{"compound": "Cs3Rb3O2Br2", "space_group": "Fmmm", "system": "(001) biaxial strain, ε = +3%", "method": "DFT (PBE)", "largest Br–ligand distance in the first coordination shell [angstrom]": 4.151, "out-of-plane strain ε⊥ for the (001) orientation [%]": -1.183}
{"compound": "Cs3BrI2", "space_group": "C2/m", "system": "under an applied pressure of 1.5 GPa", "method": "DFT (PBEsol)", "largest Br–ligand distance in the first coordination shell [angstrom]": 3.696, "relative change in volume ΔV/V0 [%]": -8.388}
{"compound": "Cd3Br4Cl2", "space_group": "P-1", "method": "r2SCAN+D3(BJ)", "largest Br–ligand distance in the first coordination shell [angstrom]": 2.787}
{"compound": "orthorhombic cesium lead bromide", "system": "(001) biaxial strain, ε = +2.4%", "method": "DFT (PBEsol)", "largest Br–ligand distance in the first coordination shell [angstrom]": 3.162, "out-of-plane strain ε⊥ for the (001) orientation [%]": -1.982}
{"compound": "lead bromide", "space_group": "Cmce", "method": "rev-vdW-DF2", "largest Br–ligand distance in the first coordination shell [angstrom]": 3.060}
{"compound": "Cs2Sn2Cl3Br3", "space_group": "Pmm2", "system": "(001) biaxial strain, ε = -1.2%", "method": "DFT (r2SCAN)", "largest Br–ligand distance in the first coordination shell [angstrom]": 3.089, "out-of-plane strain ε⊥ for the (001) orientation [%]": 1.051}
{"compound": "tin(II) bromide", "space_group": "Pnma", "method": "rev-vdW-DF2", "largest Br–ligand distance in the first coordination shell [angstrom]": 2.917}
{"compound": "VBrCl", "space_group": "Cm", "system": "+0.5% uniaxial strain parallel to [100]", "method": "PBE+D3(BJ)", "largest Br–ligand distance in the first coordination shell [angstrom]": 2.594, "average strain perpendicular to the loading direction [%]": -0.102}
{"compound": "In2BrI", "space_group": "Cm", "system": "(001) biaxial strain, ε = +1%", "method": "DFT-LDA", "largest Br–ligand distance in the first coordination shell [angstrom]": 3.284, "out-of-plane strain ε⊥ for the (001) orientation [%]": -1.031}